First-principles data

| crystal | symmetry | case | theory | remark | result |
|---|---|---|---|---|---|
| Ba3PbMg2F12 | Amm2 | - | GAM | doubtful: it includes the strain energy of another functional's geometry | formation energy -3.50 eV/atom |
| InAlS3 | Cmc21 | sheet, 1 layer | r2SCAN+rVV10 | - | electron affinity (EA) 4.45 eV |
| RhTeBr | - | 2D slab | HISS | - | valence band maximum below the vacuum level 6.52 eV |
| Rb6Na2Au4Bi3Sb | Cm | - | BLYP | doubtful: it includes the strain energy of another functional's geometry | E_mix (ref. Rb3NaAu2Sb2 and Rb3NaAu2Bi2, both Pm) 2.424 meV per atom |
| TiFe2Rh | F-43m | - | PET-OMat-S (machine-learned potential) | - | shear modulus (VRH average) 64.89 GPa; E_Hill 173.1 GPa; C11 231.3 GPa; C12 144.9 GPa; C44 85.22 GPa; Poisson's ratio νH in the Hill approximation 0.334 |
| ordered Mg0.5Zn0.5HfPt2(10-10) surface | R-3m | d_slab = 6.5 Å | hybrid DFT (HSE06) | - | electronic density of states near the Fermi level (within about 0.2 eV) 0.350 states/eV per atom |
| ordered Mg0.5Zn0.5TlF3 | Fm-3m | copper substituting for zinc (Cu_Zn), substituted fraction x = 1/4 | DFT (r2SCAN) | - | unit cell dimension a 8.196 Å; mean distance between the dopant and its 6 nearest neighbours 2.062 Å; atomic volume change ΔΩ/Ω0 -0.137 % |
| LaNi2Al5 | Immm | (010) surface, 17.5 Å film | SG4 | - | electron work function 3.93 eV |
| Ti5IrGa2 | I4/mmm | aluminum substituting for gallium (Al_Ga), doped with 25% aluminum | DFT-PBEsol | - | electronic density of states near the Fermi level (within about 0.4 eV) 0.826 states/eV per atom |
| Co2Pd2Ni(110) surface | I4mm | d_slab = 3.7 Å | hybrid DFT (HSE06) | - | electron work function 4.53 eV |
| Ba2Ga3Si | Fmmm | aluminum substituting for silicon (Al_Si), substituted fraction x = 1/4 | DFT-PBEsol | - | electronic density of states near the Fermi level (within about 0.4 eV) 0.563 states/eV per atom |
| ordered In0.6Al0.4As | C2/m | - | DFT-PBEsol | - | electronic density of states near the Fermi level (within about 0.4 eV) 0.451 states/eV per atom |
| MnCo4Ni4(100) surface | I4/mmm | d_slab = 11.1 Å | DFT-PBEsol | - | γ_surf 2.76 J/m^2 |
| VPd(100) surface | Pnma | d_slab = 4.6 Å | DFT (r2SCAN) | - | mean nearest-neighbor separation 2.258 Å; z_max − z_min of the slab's atomic positions 3.363 Å; minimum interatomic distance 1.942 Å |
| SnS2 | I41/amd | sodium substituting for tin (Na_Sn), substituted fraction x = 1/8 | DFT (r2SCAN) | - | energy of substitution 1.56 eV |
| trigonal ErH3 | - | neutral vacancy on the hydrogen sublattice (V_H) (9-fold site), Er-rich case, periodic cell with 24 atoms | MACE-MPA-0 (machine-learned potential) | - | E_f 0.07 eV |